When the gas-phase dissociative electron attachment e⁻ + SnCl4(NHMe2) → SnCl3(NHMe2) + Cl⁻ is calculated with r²SCAN-D4//ωB97X-D3(BJ) (remark: not checked against measurements), the thermodynamic threshold energy at 0 K is -0.28 eV. We ran r²SCAN-D4//ωB97X-D3(BJ) on the gas-phase dissociative ionization e⁻ + CHI3 → CHI2 + I⁺ + 2 e⁻ and found that its thermodynamic threshold energy at 0 K is 12.07 eV. We ran PBE0-D3(BJ)//ωB97X-D3(BJ) on the gas-phase dissociative ionization e⁻ + Mo(CO)(CNMe) → Mo(CNMe) + CO⁺ + 2 e⁻ (CNMe: methyl isocyanide) (remark: not checked against measurements; a ground state's spin is unsure) and found that its thermodynamic threshold energy at 0 K is 15.61 eV. We ran PBE0-D3(BJ)//ωB97X-D3(BJ) on the gas-phase ion-pair formation e⁻ + Sn(acac) → Sn⁺ + acac⁻ + e⁻ (acac: acetylacetonato) (remark: not checked against measurements) and found that its thermodynamic threshold energy at 0 K is 8.01 eV. We ran B2GP-PLYP-D3(BJ)//ωB97X-D3(BJ) on the gas-phase dissociative electron attachment e⁻ + In(C5Me5)Me2 → InMe2 + C5Me5⁻ (remark: not checked against measurements) and found that its thermodynamic threshold energy at 0 K is 1.16 eV. We ran B2GP-PLYP-D3(BJ)//ωB97X-D3(BJ) on dissociative ionisation of gas-phase B2Cl4 by electron impact, giving BCl2⁺, neutral BCl2 and 2 outgoing electrons (parent molecule: diboron tetrachloride) (remark: not checked against measurements) and found that its thermodynamic threshold energy at 0 K is 11.57 eV. We ran CCSD(T)//ωB97X-D3(BJ) on the gas-phase dissociative electron attachment e⁻ + InH(OMe)2 → InH(OMe) + OCH3⁻ (remark: not checked against measurements) and found that its thermodynamic threshold energy at 0 K is 1.69 eV. We ran CCSD(T)//ωB97X-D3(BJ) on dissociative electron attachment to gas-phase CH2Cl yielding CH2⁻ + Cl (remark: not checked against measurements) and found that its thermodynamic threshold energy at 0 K is 3.35 eV. We ran ωB97M-V//ωB97X-D3(BJ) on the gas-phase dissociative electron attachment e⁻ + TaBr2 → TaBr⁻ + Br (remark: not checked against measurements; includes a large, rough spin-orbit shift; a ground state's spin is unsure) and found that its thermodynamic threshold energy at 0 K is 2.91 eV. We ran ωB97M-V//ωB97X-D3(BJ) on the gas-phase dissociative ionization e⁻ + TeH(OSiMe3) → Te(OSiMe3)⁺ + H + 2 e⁻ (remark: not checked against measurements) and found that its thermodynamic threshold energy at 0 K is 10.49 eV. When the gas-phase ion-pair formation e⁻ + GaBr3(py) → GaBr2(py)⁺ + Br⁻ + e⁻ (py: pyridine) is calculated with r²SCAN-D4//ωB97X-D3(BJ) (remark: not checked against measurements), the thermodynamic threshold energy at 0 K is 6.52 eV. When formation of the NH2⁺ fragment ion via e⁻ + Si(NH2) → Si + NH2⁺ + 2e⁻ in the gas phase is calculated with B2GP-PLYP-D3(BJ)//ωB97X-D3(BJ) (remark: not checked against measurements), the thermodynamic threshold energy at 0 K is 15.42 eV. We ran B2GP-PLYP-D3(BJ)//ωB97X-D3(BJ) on the gas-phase dissociative ionization e⁻ + MoH4 → MoH3⁺ (rearranged) + H + 2 e⁻ (remark: not checked against measurements) and found that its thermodynamic threshold energy at 0 K is 9.85 eV. We ran CCSD(T)//ωB97X-D3(BJ) on the gas-phase ion-pair formation e⁻ + SiF2Br → SiFBr⁺ + F⁻ + e⁻ (remark: not checked against measurements) and found that its thermodynamic threshold energy at 0 K is 11.12 eV. We ran CCSD(T)//ωB97X-D3(BJ) on dissociative electron attachment to gas-phase HfHCl2 yielding HfCl2⁻ + H (remark: not checked against measurements) and found that its thermodynamic threshold energy at 0 K is 1.62 eV. When the gas-phase dissociative ionization e⁻ + n-C6H14 → CH3CHCH2CH2CH2CH3 + H⁺ + 2 e⁻ (parent molecule: hexane) is calculated with ωB97M-V//ωB97X-D3(BJ), the thermodynamic threshold energy at 0 K is 17.61 eV.